Computed values

r²SCAN run on GeSi9 (space group Cm), at 3 GPa finished: directional harmonic mean hole mass ⟨1/m_h*⟩⁻¹ = 0.215 m_0
LDA run on Ga7AlSb8 (space group Pmm2) finished: bulk modulus B = 56 GPa
LDA run on MoReSe4, two-dimensional (2D) nanosheet, -0.8% uniaxial strain in its plane, at right angles to a shortest lattice vector finished: electronic density of states near the Fermi level (within about 0.2 eV) = 0.482 states/eV per atom
Stillinger-Weber (force field) run on Cd2Zn5STe6 (space group R3m) finished: volume = 28 Å³ per atom
GFN1-xTB (tight binding) run on wurtzite aluminum phosphide (space group P63mc), +2% uniaxial strain along [1-100] finished: volume = 22 Å³ per atom
PBEsol run on SnGeSi2O8 (space group I-4m2) finished: volume = 10 Å³ per atom
PET-MAD-S 1.6 (machine-learned potential) run on In2AsAlN4 (space group I-42m) finished: volume = 14 Å³ per atom
PBE run on spinel tin nitride (space group Fd-3m) finished: volume = 14 Å³ per atom
r²SCAN run on Ti3C2 MXene (space group P63/mmc) finished: ΔE_f = -0.9 eV atom⁻¹
PET-OMAD-S (machine-learned potential) run on AlBP2 (space group P-4m2) finished: volume = 16 Å³ per atom
r²SCAN run on Fe5CoPtNi (space group P4/mmm), +1.6% uniaxial strain along [010] finished: magnetic moment = 2.1 μB/atom
PBEsol run on ZrSnO4 (space group Cmmm), -3% biaxial strain in the (010) plane finished: calculated lowest direct bandgap = 2.560 eV
SevenNet-0 (machine-learned potential) run on Zr3Mn3Bi2 (space group R32) (remark: without LO-TO splitting) finished: highest optical phonon frequency at Γ = 191 cm^-1
PBE run on TiRuNiSi2 (space group I-4m2) finished: ρ_calc = 6.213 g/cm³, average nearest-neighbor distance = 2.419 Å, cell parameter a = 3.769 Å, c lattice constant = 9.929 Å, ⟨d_NN⟩ (Ti site, 16-fold coordination) = 3.008 Å
SevenNet-0 (machine-learned potential) run on Zr3Co3Ge2Si (space group P-6) (remark: without LO-TO splitting) finished: highest optical phonon frequency at Γ = 319 cm^-1
HSE06@PBE run on wurtzite silicon carbide, +1.5% shear strain between [1-100] and [0001] finished: calculated lowest direct bandgap = 5.071 eV [experiment: unstrained SiC (3C, F-43m): smallest direct gap = 6.0 eV (298 K)]
MACE-MPA-0 (machine-learned potential) run on Al2Rh (space group P4/mmm) finished: volume = 17 Å³ per atom
HSE06 run on In2Al2As2SbP (space group Pm), -1% biaxial strain in the (100) plane finished: calculated band-gap energy = 1.0 eV
PBE run on Ni2InSb (space group Pmma) finished: longest Ni–X distance (X = first-shell neighbor) = 2.649 Å
EAM (force field) run on AgCu2Al3 (space group Fmm2), +1.6% biaxial strain in the (001) plane, other dimensions held finished: energy difference ΔE with respect to the unstrained lattice = 4.995 meV/atom, mean in-plane normal stress in the tension-positive convention = 3.012 GPa
PBE run on GaAlAsSb (space group R3m), +1% biaxial strain in the (10-10) plane (remark: without LO-TO splitting) finished: highest optical phonon frequency at Γ = 310 cm^-1
PBE run on zinc-blende GaAs (space group F-43m), -3% uniaxial strain along [001], other dimensions held (remark: doubtful: the gap is so narrow that the bands may be inverted) finished: m_e* = 0.02 m_0 [experiment: unstrained GaAs (F-43m): electron mass = 0.067 m_e (bulk)]
MACE-MPA-0 (machine-learned potential) run on La2AlGaO6 (space group R-3), at 20 GPa finished: volume = 11 Å³ per atom
r²SCAN run on Cd10SSe9 (space group Cm), +3% shear strain between [010] and [100] finished: directional harmonic mean hole mass ⟨1/m_h*⟩⁻¹ = 0.263 m_0